First-principles data

CoAgCs$_2$Cl$_6$ [P$\bar{3}$m1, trigonal] (at the lattice parameters of Rb$_2$AgCoCl$_6$) was studied in r2SCAN, where its Hill shear modulus equals 6.10 GPa, its Young's modulus (Voigt–Reuss–Hill average) equals 16.18 GPa, its elastic stiffness constant C$_{11}$ equals 39.19 GPa, its elastic stiffness constant C$_{12}$ equals 12.93 GPa and its elastic stiffness constant C$_{13}$ equals 0.88 GPa.

Within PET-MAD-S 1.6 (machine-learned potential), Pb$_2$ZnBeAs$_4$ [Ama2, orthorhombic] is found to have a Hill shear modulus of 32.47 GPa, a Young's modulus (Voigt–Reuss–Hill average) of 81.71 GPa, a largest normal-mode wavenumber at the simulation cell's Brillouin-zone center of 524.2 cm-1, an energy per atom referenced to the I$\bar{4}$2m atomic arrangement of 14.05 meV atom⁻¹, a Poisson's ratio (Hill) of 0.258 and a polycrystalline longitudinal sound velocity of 3.904 km s⁻¹.

Mg$_2$BO$_3$F [R$\bar{3}$c, rhombohedral] was studied in PET-OMat-S (machine-learned potential), where its Hill shear modulus equals 20.19 GPa, its Young's modulus (Voigt–Reuss–Hill average) equals 55.53 GPa, its elastic stiffness constant C$_{11}$ equals 153.4 GPa, its elastic stiffness constant C$_{12}$ equals 62.72 GPa, its elastic stiffness constant C$_{13}$ equals 48.73 GPa and its elastic stiffness constant C$_{33}$ equals 80.35 GPa.

Within PBEsol, Fe3CoPdNi [P3m1] is found to have a Hill shear modulus of 73.06 GPa, a Young's modulus (Voigt–Reuss–Hill average) of 196.0 GPa, an elastic stiffness constant C$_{11}$ of 352.2 GPa, an elastic stiffness constant C$_{12}$ of 149.7 GPa, an elastic stiffness constant C$_{13}$ of 119.1 GPa and an elastic stiffness constant C$_{33}$ of 372.0 GPa.

Within PET-OMat-S+D3(BJ) (machine-learned potential), HfZnCu$_2$S$_4$ [Pmn2$_1$, orthorhombic] is found to have a Hill shear modulus of 17.99 GPa, a Young's modulus (Voigt–Reuss–Hill average) of 50.26 GPa, a Poisson's ratio (Hill) of 0.397, a polycrystalline longitudinal sound velocity of 4.434 km s⁻¹, an aggregate shear-wave velocity V$_S$ of 1.833 km s⁻¹ and a Debye temperature from elastic constants of 230.0 K.

Within SevenNet-0 (machine-learned potential), GaFeMnV [P$\bar{4}$3m, cubic] is found to have a Hill shear modulus of 41.94 GPa, a Young's modulus (Voigt–Reuss–Hill average) of 116.9 GPa, a largest normal-mode wavenumber at the simulation cell's Brillouin-zone center of 256.2 cm-1, an energy per atom referenced to the F$\bar{4}$3m atomic arrangement of -25.11 meV atom⁻¹, a Poisson's ratio (Hill) of 0.394 and a polycrystalline longitudinal sound velocity of 5.447 km s⁻¹.

Within PET-OMat-S (machine-learned potential), AgAu$_2$Ni$_3$Ge$_2$ [Amm2, orthorhombic] is found to have a Hill shear modulus of 25.81 GPa, a Young's modulus (Voigt–Reuss–Hill average) of 71.45 GPa, a Poisson's ratio (Hill) of 0.384, a polycrystalline longitudinal sound velocity of 3.473 km s⁻¹, an aggregate shear-wave velocity V$_S$ of 1.507 km s⁻¹ and a Debye temperature from elastic constants of 205.3 K.

CuAg$_9$ [Pmmm, orthorhombic] was studied in EAM (force field) (remark: doubtful: it relaxed to a cell whose proportions differ from the given one's by over 8%), where its Hill shear modulus equals 32.08 GPa, its Young's modulus (Voigt–Reuss–Hill average) equals 87.62 GPa, its Poisson's ratio (Hill) equals 0.366, its polycrystalline longitudinal sound velocity equals 3.837 km s⁻¹, its aggregate shear-wave velocity V$_S$ equals 1.765 km s⁻¹ and its Debye temperature from elastic constants equals 231.7 K.

RhSrAs [P2$_1$3, cubic] was studied in SevenNet-0 (machine-learned potential), where its Hill shear modulus equals 4.65 GPa, its Young's modulus (Voigt–Reuss–Hill average) equals 13.66 GPa, its elastic stiffness constant C$_{11}$ equals 70.80 GPa, its elastic stiffness constant C$_{12}$ equals 70.10 GPa, its elastic stiffness constant C$_{44}$ equals 13.86 GPa and its Poisson's ratio (Hill) equals 0.468.

Within PET-MAD-S 1.6+D3(BJ) (machine-learned potential), HgZn$_2$MgS$_4$ [I$\bar{4}$, tetragonal] is found to have a Hill shear modulus of 23.61 GPa, a Young's modulus (Voigt–Reuss–Hill average) of 63.48 GPa, an elastic stiffness constant C$_{11}$ of 88.23 GPa, an elastic stiffness constant C$_{12}$ of 59.00 GPa, an elastic stiffness constant C$_{13}$ of 58.71 GPa and an elastic stiffness constant C$_{33}$ of 82.08 GPa.

Mn$_2$SiSe$_4$ [I$\bar{4}$2m, tetragonal] was studied in PET-OMat-S (machine-learned potential) (remark: doubtful: it relaxed to a cell whose proportions differ from the given one's by over 8%), where its Hill shear modulus equals 12.68 GPa, its Young's modulus (Voigt–Reuss–Hill average) equals 33.66 GPa, its Poisson's ratio (Hill) equals 0.327, its polycrystalline longitudinal sound velocity equals 3.504 km s⁻¹, its aggregate shear-wave velocity V$_S$ equals 1.776 km s⁻¹ and its Debye temperature from elastic constants equals 198.1 K.

Ru5Mo3 [P4/mmm] was studied in HSE06 (remark: doubtful: the cell is unstable against strain in DFT), where its Hill shear modulus equals 60.70 GPa, its Young's modulus (Voigt–Reuss–Hill average) equals 170.2 GPa, its elastic stiffness constant C$_{11}$ equals 356.6 GPa, its elastic stiffness constant C$_{12}$ equals 353.1 GPa, its elastic stiffness constant C$_{13}$ equals 205.9 GPa and its elastic stiffness constant C$_{33}$ equals 376.9 GPa.

Hf$_2$LaNaO$_6$ [P4/mmm, tetragonal] was studied in MACE-MPA-0 (machine-learned potential), where its Hill shear modulus equals 79.46 GPa, its Young's modulus (Voigt–Reuss–Hill average) equals 206.8 GPa, its elastic stiffness constant C$_{11}$ equals 318.4 GPa, its elastic stiffness constant C$_{12}$ equals 79.97 GPa, its elastic stiffness constant C$_{13}$ equals 108.8 GPa and its elastic stiffness constant C$_{33}$ equals 331.4 GPa.

BeCaSbH [P3m1, trigonal] was studied in SevenNet-0 (machine-learned potential), where its Hill shear modulus equals 17.23 GPa, its Young's modulus (Voigt–Reuss–Hill average) equals 46.24 GPa, its elastic stiffness constant C$_{11}$ equals 79.10 GPa, its elastic stiffness constant C$_{12}$ equals 46.29 GPa, its elastic stiffness constant C$_{13}$ equals 34.44 GPa and its elastic stiffness constant C$_{33}$ equals 58.98 GPa.

Within MACE-MPA-0 (machine-learned potential), Ru3Co5 [Pmm2] is found to have a Hill shear modulus of 118.0 GPa, a Young's modulus (Voigt–Reuss–Hill average) of 301.8 GPa, a Poisson's ratio (Hill) of 0.279, a polycrystalline longitudinal sound velocity of 6.083 km s⁻¹, an aggregate shear-wave velocity V$_S$ of 3.369 km s⁻¹ and a Debye temperature from elastic constants of 488.9 K.

Zn$_2$GeSnAs$_4$ [I$\bar{4}$2m, tetragonal] was studied in MACE-MPA-0 (machine-learned potential), where its Hill shear modulus equals 25.18 GPa, its Young's modulus (Voigt–Reuss–Hill average) equals 66.29 GPa, its elastic stiffness constant C$_{11}$ equals 79.96 GPa, its elastic stiffness constant C$_{12}$ equals 48.63 GPa, its elastic stiffness constant C$_{13}$ equals 49.38 GPa and its elastic stiffness constant C$_{33}$ equals 86.79 GPa.

Pt$_7$W [I4/mmm, tetragonal] was studied in GFN1-xTB (tight binding), where its Hill shear modulus equals 17.48 GPa, its Young's modulus (Voigt–Reuss–Hill average) equals 50.85 GPa, its elastic stiffness constant C$_{11}$ equals 216.8 GPa, its elastic stiffness constant C$_{12}$ equals 180.5 GPa, its elastic stiffness constant C$_{13}$ equals 164.8 GPa and its elastic stiffness constant C$_{33}$ equals 226.8 GPa.

Sc$_2$Si$_3$Ge [Pm, monoclinic] was studied in PET-OMat-S (machine-learned potential), where its Hill shear modulus equals 65.03 GPa, its Young's modulus (Voigt–Reuss–Hill average) equals 155.8 GPa, its Poisson's ratio (Hill) equals 0.198, its polycrystalline longitudinal sound velocity equals 6.617 km s⁻¹, its aggregate shear-wave velocity V$_S$ equals 4.061 km s⁻¹ and its Debye temperature from elastic constants equals 515.8 K.

HfSi$_3$C$_4$ [P$\bar{4}$3m, cubic] (Imm2 configuration, 50% heteroatomic pairs) was studied in PET-OMat-S (machine-learned potential), where its Hill shear modulus equals 82.73 GPa, its Young's modulus (Voigt–Reuss–Hill average) equals 215.8 GPa, its largest normal-mode wavenumber at the simulation cell's Brillouin-zone center equals 815.2 cm-1, its energy per atom referenced to the Amm2 atomic arrangement equals 7.890 meV atom⁻¹, its Poisson's ratio (Hill) equals 0.304 and its polycrystalline longitudinal sound velocity equals 7.361 km s⁻¹.

CdBa$_2$F$_6$ [I4/mmm, tetragonal] (at the lattice parameters of Ba$_2$MgF$_6$) was studied in PBEsol, where its Hill shear modulus equals 28.20 GPa, its Young's modulus (Voigt–Reuss–Hill average) equals 77.21 GPa, its elastic stiffness constant C$_{11}$ equals 248.3 GPa, its elastic stiffness constant C$_{12}$ equals 66.11 GPa and its elastic stiffness constant C$_{13}$ equals 70.74 GPa.

Within SevenNet-l3i5+D3(BJ) (machine-learned potential), Zn3Be2S4Se [I-4m2] is found to have a Hill shear modulus of 36.07 GPa, a Young's modulus (Voigt–Reuss–Hill average) of 94.32 GPa, an elastic stiffness constant C$_{11}$ of 137.1 GPa, an elastic stiffness constant C$_{12}$ of 35.44 GPa, an elastic stiffness constant C$_{13}$ of 68.06 GPa and an elastic stiffness constant C$_{33}$ of 118.4 GPa.

Within PET-OMat-S (machine-learned potential), ZrLiNaF$_6$ [P312, trigonal] is found to have a Hill shear modulus of 25.17 GPa, a Young's modulus (Voigt–Reuss–Hill average) of 64.47 GPa, an elastic stiffness constant C$_{11}$ of 75.63 GPa, an elastic stiffness constant C$_{12}$ of 31.03 GPa, an elastic stiffness constant C$_{13}$ of 34.92 GPa and an elastic stiffness constant C$_{33}$ of 89.73 GPa.

CdIn$_6$Ca$_2$ [P$\bar{3}$m1, trigonal] was studied in MACE-MPA-0 (machine-learned potential), where its Hill shear modulus equals 7.69 GPa, its Young's modulus (Voigt–Reuss–Hill average) equals 21.56 GPa, its elastic stiffness constant C$_{11}$ equals 48.12 GPa, its elastic stiffness constant C$_{12}$ equals 31.05 GPa, its elastic stiffness constant C$_{13}$ equals 29.76 GPa and its elastic stiffness constant C$_{33}$ equals 52.90 GPa.

Within PET-OMat-S (machine-learned potential), Na$_2$RbP [Pmmn, orthorhombic] is found to have a Hill shear modulus of 8.47 GPa, a Young's modulus (Voigt–Reuss–Hill average) of 21.32 GPa, a Poisson's ratio (Hill) of 0.258, a polycrystalline longitudinal sound velocity of 3.447 km s⁻¹, an aggregate shear-wave velocity V$_S$ of 1.968 km s⁻¹ and a Debye temperature from elastic constants of 207.7 K.

InScSe$_3$ [R3m, rhombohedral] was studied in r2SCAN+D3(BJ), where its Hill shear modulus equals 19.85 GPa, its Young's modulus (Voigt–Reuss–Hill average) equals 50.45 GPa, its elastic stiffness constant C$_{11}$ equals 86.76 GPa, its elastic stiffness constant C$_{12}$ equals 29.54 GPa and its elastic stiffness constant C$_{13}$ equals 16.25 GPa.

Sr$_2$CN$_2$F$_2$ [P$\bar{3}$m1, trigonal] was studied in PET-MAD-S 1.6 (machine-learned potential), where its Hill shear modulus equals 14.60 GPa, its Young's modulus (Voigt–Reuss–Hill average) equals 40.92 GPa, its elastic stiffness constant C$_{11}$ equals 102.5 GPa, its elastic stiffness constant C$_{12}$ equals 43.20 GPa, its elastic stiffness constant C$_{13}$ equals 52.06 GPa and its elastic stiffness constant C$_{33}$ equals 127.1 GPa.

Within MACE-MPA-0 (machine-learned potential), Mg3TaSe4 [Cmmm] is found to have a Hill shear modulus of 30.28 GPa, a Young's modulus (Voigt–Reuss–Hill average) of 79.56 GPa, a Poisson's ratio (Hill) of 0.314, a polycrystalline longitudinal sound velocity of 4.356 km s⁻¹, an aggregate shear-wave velocity V$_S$ of 2.269 km s⁻¹ and a Debye temperature from elastic constants of 278.0 K.

Within CHGNet 0.3.0 (machine-learned potential), La2CrAlO6 [P4/mmm] (on the lattice of Ac2CrAlO6) is found to have a Hill shear modulus of 68.01 GPa, a Young's modulus (Voigt–Reuss–Hill average) of 177.4 GPa, an elastic stiffness constant C$_{11}$ of 249.2 GPa, an elastic stiffness constant C$_{12}$ of 97.80 GPa, an elastic stiffness constant C$_{13}$ of 108.7 GPa and an elastic stiffness constant C$_{33}$ of 231.3 GPa.

Within LDA, CaH2S2 [P-3m1] is found to have a Hill shear modulus of 10.91 GPa, a Young's modulus (Voigt–Reuss–Hill average) of 28.72 GPa, an elastic stiffness constant C$_{11}$ of 45.47 GPa, an elastic stiffness constant C$_{12}$ of 27.83 GPa and an elastic stiffness constant C$_{13}$ of 14.25 GPa.

Within PET-OMat-S (machine-learned potential), RhScH$_6$ [R$\bar{3}$m, rhombohedral] is found to have a Hill shear modulus of 41.47 GPa, a Young's modulus (Voigt–Reuss–Hill average) of 106.2 GPa, an elastic stiffness constant C$_{11}$ of 189.0 GPa, an elastic stiffness constant C$_{12}$ of 36.70 GPa, an elastic stiffness constant C$_{13}$ of 21.56 GPa and an elastic stiffness constant C$_{33}$ of 186.1 GPa.

Zn$_3$Pt$_5$ [R$\bar{3}$m, rhombohedral] was studied in MACE-MPA-0 (machine-learned potential), where its Hill shear modulus equals 60.31 GPa, its Young's modulus (Voigt–Reuss–Hill average) equals 164.3 GPa, its elastic stiffness constant C$_{11}$ equals 280.6 GPa, its elastic stiffness constant C$_{12}$ equals 139.9 GPa, its elastic stiffness constant C$_{13}$ equals 158.6 GPa and its elastic stiffness constant C$_{33}$ equals 314.5 GPa.

Within PET-OMat-S (machine-learned potential), Cs2InBr5 [P4/mmm] is found to have a Hill shear modulus of 3.75 GPa, a Young's modulus (Voigt–Reuss–Hill average) of 9.82 GPa, an elastic stiffness constant C$_{11}$ of 15.47 GPa, an elastic stiffness constant C$_{12}$ of 1.62 GPa, an elastic stiffness constant C$_{13}$ of 4.12 GPa and an elastic stiffness constant C$_{33}$ of 31.13 GPa.